Computed values

Calculations on Al₃PAsSb [Cm] with r²SCAN yield a V/N of 24.0 Å3/atom.
Calculations on RhMoZr₂ [P4/mmm] with GGA-PBEsol yield a ΔHf of -0.44 eV/atom.
With GGA-PBEsol, we obtain for In₃SbP₂As₂ [Amm2] a ΔHf of 0.01 eV/atom.
With optB88-vdW, we obtain for PbC₂N₂S₂ [P1̄] a calculated energy band gap of 2.79 eV.
Calculations on Ga₃P₂Sb [I4̄m2] with PET-OMat-S (machine-learned potential) yield an orientation-averaged phonon thermal conductivity at 300 K of 19.41 W/(m K), a κph(300 K) perpendicular to the c axis of 22.54 W/(m K) and a κl,avg (300 K, no isotope scattering) of 20.02 W/(m K).
With r²SCAN, we obtain for RhTiAs [F4̄3m] a lowest zone-centre optic mode frequency (negative when imaginary) of 218.5 cm-1, a mean high-frequency relative permittivity of 16.97, an orientation-averaged phonon thermal conductivity at 300 K of 31.02 W/(m K), a κl,avg (300 K, no isotope scattering) of 31.44 W/(m K), a n∞ (orientational average) of 4.119 and a signed birefringence (nε − nω) of 0.000.
Calculations on ZrAgGa2 [P4/mmm] with HSE yield a V/N of 17.6 Å3/atom.
Calculations on HfHgCuNaSSe₃ [P1] with r²SCAN yield a ΔHf of -0.86 eV/atom.